Relaxed structures from a DFT study of these cases:
- Nb in place of one Ta atom in the top plane of the Ta(110) surface
- Nb in place of one Ta atom 2.2 Å below the Ta(110) surface
- Nb in place of one Ta atom 4.6 Å below the Ta(110) surface

They can include metastable forms, forms that only their symmetry keeps from distorting, and reference structures, such as a clean host or a free molecule. Many lattices were held, and may come from another functional. Learned potentials proposed many of the starting structures, and made any amorphous part.

A slab (1 Nb and 47 Ta atoms), relaxed in rev-vdW-DF2 with the first 16 atoms held:
48
Lattice="8.0841 0 0 -2.6947 7.6218 0 0 0 25.2" pbc="T T F"
Ta 4.042 0 5.5
Ta 6.737 0.953 5.5
Ta 1.347 1.906 5.5
Ta 4.042 2.858 5.5
Ta -1.347 3.811 5.5
Ta 1.347 4.764 5.5
Ta 4.042 5.716 5.5
Ta -1.347 6.669 5.5
Ta 0 0 7.834
Ta 2.695 0.953 7.834
Ta 5.389 1.906 7.834
Ta 0 2.858 7.834
Ta 2.695 3.811 7.834
Ta 5.389 4.764 7.834
Ta 0 5.716 7.834
Ta 2.695 6.669 7.834
Ta 4.041 2.857 10.149
Ta 4.041 5.715 10.148
Ta -1.348 6.667 10.149
Ta 1.346 7.62 10.148
Ta 6.735 0.951 10.15
Ta 1.346 1.904 10.151
Ta 6.736 3.809 10.151
Ta 1.346 4.762 10.15
Ta 2.69 0.952 12.501
Ta 5.386 1.905 12.497
Ta -0.002 2.855 12.5
Ta 2.694 3.806 12.497
Ta 5.39 4.759 12.501
Ta -0.004 5.714 12.498
Ta 2.693 6.666 12.494
Ta -2.694 7.618 12.497
Ta 6.731 0.945 14.822
Ta 1.341 1.905 14.84
Ta 4.04 2.855 14.831
Ta -1.345 3.805 14.84
Ta 1.348 4.765 14.822
Ta 4.04 5.713 14.826
Ta -1.35 6.666 14.831
Ta 1.345 7.619 14.826
Ta 0 0.008 17.068
Ta 2.711 0.936 17.071
Ta 5.397 1.908 17.068
Nb -0.003 2.855 17.101
Ta 2.682 3.801 17.068
Ta 5.368 4.774 17.071
Ta -0.005 5.701 17.068
Ta 2.692 6.666 17.07

A slab (1 Nb and 47 Ta atoms), relaxed in rev-vdW-DF2 with the first 16 atoms held:
48
Lattice="8.0841 0 0 -2.6947 7.6218 0 0 0 25.2" pbc="T T F"
Ta 4.042 0 5.5
Ta 6.737 0.953 5.5
Ta 1.347 1.906 5.5
Ta 4.042 2.858 5.5
Ta -1.347 3.811 5.5
Ta 1.347 4.764 5.5
Ta 4.042 5.716 5.5
Ta -1.347 6.669 5.5
Ta 0 0 7.834
Ta 2.695 0.953 7.834
Ta 5.389 1.906 7.834
Ta 0 2.858 7.834
Ta 2.695 3.811 7.834
Ta 5.389 4.764 7.834
Ta 0 5.716 7.834
Ta 2.695 6.669 7.834
Ta 6.735 0.952 10.148
Ta 4.041 2.855 10.148
Ta 1.345 4.762 10.148
Ta -1.347 6.667 10.148
Ta 4.038 0 10.151
Ta 1.346 1.904 10.151
Ta -1.346 3.807 10.151
Ta 4.041 5.715 10.15
Ta 2.687 0.954 12.506
Ta 5.387 1.903 12.5
Ta 0.003 2.852 12.505
Ta 2.701 3.819 12.489
Ta 5.39 4.759 12.495
Ta -0.002 5.714 12.5
Ta 2.69 6.668 12.495
Ta 5.38 7.608 12.489
Ta 6.741 0.952 14.83
Nb 1.345 1.903 14.826
Ta 4.034 2.853 14.83
Ta 6.724 3.816 14.827
Ta 1.345 4.754 14.83
Ta 4.04 5.713 14.83
Ta -1.35 6.673 14.83
Ta 1.356 7.611 14.827
Ta 2.685 0.954 17.052
Ta 5.387 1.902 17.068
Ta 0.005 2.85 17.052
Ta 2.705 3.825 17.084
Ta 5.389 4.759 17.08
Ta -0.003 5.713 17.069
Ta 2.69 6.667 17.08
Ta 5.375 7.601 17.083

A slab (1 Nb and 47 Ta atoms), relaxed in rev-vdW-DF2 with the first 16 atoms held:
48
Lattice="8.0841 0 0 -2.6947 7.6218 0 0 0 25.2" pbc="T T F"
Ta 4.042 0 5.5
Ta 6.737 0.953 5.5
Ta 1.347 1.906 5.5
Ta 4.042 2.858 5.5
Ta -1.347 3.811 5.5
Ta 1.347 4.764 5.5
Ta 4.042 5.716 5.5
Ta -1.347 6.669 5.5
Ta 0 0 7.834
Ta 2.695 0.953 7.834
Ta 5.389 1.906 7.834
Ta 0 2.858 7.834
Ta 2.695 3.811 7.834
Ta 5.389 4.764 7.834
Ta 0 5.716 7.834
Ta 2.695 6.669 7.834
Ta -1.344 3.816 10.141
Ta 1.346 4.762 10.148
Ta -1.349 6.667 10.148
Ta 1.341 7.613 10.141
Ta 6.733 0.953 10.157
Ta 1.346 1.904 10.152
Ta 4.043 2.855 10.157
Ta 4.041 5.715 10.152
Ta 2.702 0.956 12.498
Nb 5.387 1.903 12.496
Ta -0.012 2.849 12.498
Ta 2.675 3.821 12.498
Ta 5.385 4.75 12.497
Ta -0.002 5.713 12.501
Ta 2.695 6.677 12.498
Ta -2.679 7.606 12.498
Ta 6.732 0.951 14.821
Ta 1.345 1.903 14.828
Ta 4.042 2.854 14.821
Ta -1.345 3.814 14.838
Ta 1.346 4.76 14.832
Ta 4.04 5.713 14.828
Ta -1.35 6.667 14.832
Ta 1.341 7.613 14.839
Ta 2.691 0.953 17.074
Ta 5.387 1.902 17.069
Ta -0.001 2.852 17.074
Ta 2.693 3.808 17.07
Ta 5.384 4.761 17.074
Ta -0.002 5.713 17.073
Ta 2.696 6.666 17.074
Ta 5.387 7.619 17.07
